DFT (r2SCAN) run on LiSi4C2N3 [C2221, orthorhombic] finished: volume = 9.7 A^3/atom